free-standing (100)-oriented anatase TiO$_{2}$ film (I41/amd, 8 cation layers thick), 2×1 cell, with 4 NH3 taken up on each face per 72 Å² cell
functional: r²SCAN+rVV10
remark: not checked against measurements
average bond length of 3-fold coordinated surface O: 1.98 Å
⟨q$_{Bader}$⟩ of surface O_3c: -1.21 e
average bond length d$_{avg}$ between surface OH and its 1 coordinating cation: 2.01 Å
average net charge from Bader analysis of surface OH coordinated to 1 metal center: -0.69 e

freestanding ZnO thin film with (0001) orientation and 6 cation layers derived from the wurtzite structure (P63mc), 2×2 cell, with 4 × (Cl⁻ added on the positive face and H⁺ added on the negative face) per 36 Å² cell
functional: r²SCAN+rVV10
remark: not checked against measurements
⟨M–O⟩ bond length of 3-coordinated O at the negative polar (P⁻) termination: 1.97 Å
avg. O Bader charge (bound to 3 cations, negative polar face): -1.26 e
mean distance from OH to its 3 neighboring cations at the surface with negative polarization charge: 2.09 Å
Bader charge averaged over OH species bonded to 3 cations at the surface with negative bound charge: -0.65 e
mean Bader charge of H2O bound to no cations (at the polarization's negative face): -0.04 e